crystal & space group & theory & net magnetic moment μ [μ_B/atom] \\
\hline
cubic RbGeBr3 & Pm-3m & DFT (r2SCAN) & 0.00 \\
tetragonal ScRbH$_{2}$O & P4/mmm, tetragonal & DFT (r2SCAN) & 0.00 \\
tetragonal SnSrP & P4/nmm, tetragonal & optB86b-vdW & 0.00 \\
hexagonal SbBr$_{3}$ & P6$_{3}$/mcm, hexagonal & r2SCAN+rVV10 & 0.00 \\
Ce(HPO3)2 & P-3m1 & r2SCAN+rVV10 & 0.00 \\
orthorhombic InSr$_{4}$Ge$_{3}$ & Imm2, orthorhombic & DFT (r2SCAN) & 0.00 \\
CH3NH3SnBr3 & Pm & r2SCAN+rVV10 & 0.00 \\
monoclinic Ba$_{3}$Ge$_{3}$H$_{2}$ & C2/m, monoclinic & r2SCAN+rVV10 & 0.00 \\
Ba2TiSnO6 & R-3m & DFT (r2SCAN) & 0.00 \\
rhombohedral Tl$_{3}$SbS$_{3}$ & R3m, rhombohedral & DFT (PBE) & 0.00 \\
LiPaN2 & I41/amd & optB86b-vdW & 0.00 \\
trigonal HgSbO$_{3}$ & P-31m, trigonal & hybrid DFT (HSE06) & 0.00 \\
tetragonal PdHf$_{2}$ & I4/mmm, tetragonal & DFT (r2SCAN) & 0.00 \\
tetragonal Cd$_{2}$HgPt & I4/mmm, tetragonal & DFT (r2SCAN) & 0.00 \\
ScMo2B4 & Immm & DFT (PBEsol) & 0.00 \\
monoclinic SnLi$_{2}$O$_{3}$ & C2/m, monoclinic & hybrid DFT (HSE06) & 0.00 \\